| formula | system | functional | remark | result |
|---|---|---|---|---|
| non-crystalline HfO₂ with 6.7 surface OH groups per square nanometer | trichloro(propyl)silane adsorbed, A = 1.19 nm², P = 10 Pa | transition-state theory on optB88-vdW//r2SCAN+rVV10 | not checked against measurements; includes a rearrangement of the surface; one patch of a glass that a learned potential made | log10(θ) at adsorption-desorption equilibrium for the intact molecule, 250 °C, reactions ignored -6.8 |
| dried amorphous SiO₂ surface exposing strained Si sites (free OH density 1.4 nm⁻²) | tetrakis(dimethylamido)hafnium adsorbed on a full inhibitor layer of aniline (bound by aniline → C6H6N* + H*; 1.4 per nm²), A = 1.45 nm², P = 10 Pa | transition-state theory on optB88-vdW//r2SCAN+rVV10 | not checked against measurements; one patch of a glass that a learned potential made; the slab has a lower form; with estimated vibrations | log10(θ) at adsorption-desorption equilibrium for the intact molecule, 250 °C, reactions ignored -0.1 |
| bare W(110) | H2O adsorbed on a full inhibitor layer of isopropanol (bound by iPrOH → C3H7O* + ½ H2; 4.0 per nm²), 1.48 nm² cell, gas at 10 Pa | transition-state theory on r2SCAN+rVV10 | this method missed its lab check on layers' densities and losses; includes a rearrangement of the surface | log10(θ) at adsorption-desorption equilibrium for the intact molecule, 250 °C, reactions ignored -7.4 |
| clean ruthenium (0001) surface | tris(tert-butoxy)(hydroxy)silane adsorbed on a full inhibitor layer of aniline (bound by aniline → C6H6N* + ½ H2; 1.9 per nm²), less one molecule per cell,, A = 1.57 nm², P = 10 Pa | transition-state theory on rev-vdW-DF2//r2SCAN+rVV10 | not checked against measurements; with estimated vibrations | log10(θ) at adsorption-desorption equilibrium for the intact molecule, 250 °C, reactions ignored 0.0 |
| clean iridium (111) surface | HfCl4 adsorbed on a full inhibitor layer of aniline (bound by aniline → aniline*; 1.3 per nm²), A = 1.59 nm², P = 10 Pa | transition-state theory on rev-vdW-DF2//r2SCAN+rVV10 | not checked against measurements; with estimated vibrations | log10(θ) at adsorption-desorption equilibrium for the intact molecule, 250 °C, reactions ignored 0.0 |
| clean copper (111) surface | H2O adsorbed on a full inhibitor layer of diethyl sulfide (bound by Et2S → C4H9S* + ½ H2; 2.7 per nm²), A = 1.48 nm², P = 10 Pa | transition-state theory on rev-vdW-DF2//r2SCAN+rVV10 | r2SCAN+rVV10 missed its lab check on layers' densities and losses | log10(θ) at adsorption-desorption equilibrium for the intact molecule, 250 °C, reactions ignored -7.9 |
| wz-CoO(0001) with 5.7 bridging OH nm⁻², as a model of the native oxide on cobalt | tricarbonyl(trimethylenemethane)ruthenium adsorbed on a full inhibitor layer of butanethiol (bound by BuSH + OH* → C4H9S* + H2O; 5.7 per nm²), less one molecule per cell,, A = 1.40 nm², P = 10 Pa | transition-state theory on HSE06-D3(BJ)//r2SCAN+rVV10 | not checked against measurements; with estimated vibrations | log10(θ) at adsorption-desorption equilibrium for the intact molecule, 250 °C, reactions ignored -10.0 |
| non-crystalline TiO₂ with 4.1 surface OH groups per square nanometer | HfCl4 adsorbed on a full inhibitor layer of trimethoxy(propyl)silane (bound by Si(nPr)(OMe)3 + H* → SiC5H13O2* + CH4O; 2.0 per nm²), A = 1.46 nm², P = 10 Pa | transition-state theory on HSE06-D3(BJ)//r2SCAN+rVV10 | not checked against measurements; it binds more strongly between the inhibitors; one patch of a glass that a learned potential made; with estimated vibrations | log10(θ) at adsorption-desorption equilibrium for the intact molecule, 250 °C, reactions ignored -0.1 |
| hydrogen-terminated 4H-SiC(0001) surface with one H bonded to each topmost Si | tricarbonyl(2,3-dimethylbutadiene)ruthenium adsorbed, A = 0.98 nm², P = 10 Pa | transition-state theory on ωB97M-V//r2SCAN+rVV10 | not checked against measurements; on the hexagonally stacked one of this polytype's two terraces | log10(θ) at adsorption-desorption equilibrium for the intact molecule, 250 °C, reactions ignored -9.2 |
| clean (100)-oriented TiN surface | tris(acetylacetonato)iridium adsorbed, A = 1.78 nm², P = 10 Pa | transition-state theory on rev-vdW-DF2//r2SCAN+rVV10 | not checked against measurements; the adsorbed molecule has a nearly broken bond | log10(θ) at adsorption-desorption equilibrium for the intact molecule, 250 °C, reactions ignored 0.0 |
| AlN(0001), with NH2 on three in four of the top Al atoms and NH3 on the rest, carrying the product of N-H* + Ru(acac)3 → N-Ru(acac)2* + Hacac | H2 adsorbed, A = 1.00 nm², P = 10 Pa | transition-state theory on optB88-vdW//r2SCAN+rVV10 | not checked against measurements; the polar slab has an unscreened field; the precursor's own reaction is doubtful | log10(θ) at adsorption-desorption equilibrium for the intact molecule, 250 °C, reactions ignored -7.8 |
| clean cobalt (0001) surface | tricarbonyl(trimethylenemethane)ruthenium adsorbed on a full inhibitor layer of butylphosphonic acid (bound by BuPO3H2 → PC4H10O3* + ½ H2; 5.4 per nm²), A = 1.47 nm², P = 10 Pa | transition-state theory on optB88-vdW//r2SCAN+rVV10 | not checked against measurements; with estimated vibrations | log10(θ) at adsorption-desorption equilibrium for the intact molecule, 250 °C, reactions ignored -10.1 |
| Si₀.₅Ge₀.₅(100)-(2×1) slab with one H adsorbed on each atom of the surface dimers | (tert-butyl)phosphine adsorbed, A = 1.22 nm², P = 10 Pa | transition-state theory on rev-vdW-DF2//r2SCAN+rVV10 | not checked against measurements; one random arrangement of the alloy | log10(θ) at adsorption-desorption equilibrium for the intact molecule, 250 °C, reactions ignored -9.5 |
| amorphous Si₃N₄ with F and NH surface densities of 4.3 and 4.3 nm⁻², respectively | tetrakis(tert-butoxo)hafnium adsorbed, A = 1.16 nm², P = 10 Pa | transition-state theory on HSE06-D3(BJ)//r2SCAN+rVV10 | not checked against measurements; crowded by its periodic images; one patch of a glass that a learned potential made; the slab has a lower form | log10(θ) at adsorption-desorption equilibrium for the intact molecule, 250 °C, reactions ignored -4.3 |
| O-precovered Mo(110) (θ = 0.5 ML, threefold hollows, 2×1 structure) | MoO2Cl2 adsorbed on a full inhibitor layer of (dimethylamino)trimethylsilane (bound by SiMe3(NMe2) → SiC3H9* + C2H6N*; 1.1 per nm²), A = 1.82 nm², P = 10 Pa | transition-state theory on optB88-vdW//r2SCAN+rVV10 | not checked against measurements; the inhibitors move aside, over an unknown barrier; with estimated vibrations | log10(θ) at adsorption-desorption equilibrium for the intact molecule, 400 °C, reactions ignored 0.0 |
| pristine amorphous Al₂O₃ | tetrakis(tert-butoxo)hafnium adsorbed, A = 1.11 nm², P = 10 Pa | transition-state theory on rev-vdW-DF2//r2SCAN+rVV10 | this method missed its lab check on desorption; crowded by its periodic images; one patch of a glass that a learned potential made | log10(θ) at adsorption-desorption equilibrium for the intact molecule, 250 °C, reactions ignored 0.0 |
| clean rhodium (111) surface | HfCl4 adsorbed on a full inhibitor layer of (dimethylamino)trimethylsilane (bound by SiMe3(NMe2) → SiC5H14N* + ½ H2; 2.0 per nm²), A = 0.99 nm², P = 10 Pa | transition-state theory on optB88-vdW//r2SCAN+rVV10 | not checked against measurements; it binds more strongly between the inhibitors; its electronic state is in doubt; r2SCAN+rVV10's magnetism here may be an artefact; with estimated vibrations | log10(θ) at adsorption-desorption equilibrium for the intact molecule, 250 °C, reactions ignored -5.2 |
| hydroxylated wurtzite ZnO(0001) (5.6 bridging OH/nm²) | (cyclopentadienyl)tris(dimethylamido)hafnium adsorbed, A = 1.08 nm², P = 10 Pa | transition-state theory on optB88-vdW//r2SCAN+rVV10 | not checked against measurements; a lower, reacted state exists; includes a rearrangement of the surface; the adsorbed molecule has a nearly broken bond; the polar slab has an unscreened field | log10(θ) at adsorption-desorption equilibrium for the intact molecule, 250 °C, reactions ignored 0.0 |
| bare C54-TiSi2(001) | tetrakis(dimethylamido)hafnium adsorbed on a full inhibitor layer of ethanol (bound by EtOH → C2H5O* + H*; 5.1 per nm²), 1.57 nm² cell, gas at 10 Pa | transition-state theory on optB88-vdW//r2SCAN+rVV10 | not checked against measurements; the slab has a lower form; with estimated vibrations | log10(θ) at adsorption-desorption equilibrium for the intact molecule, 250 °C, reactions ignored -8.6 |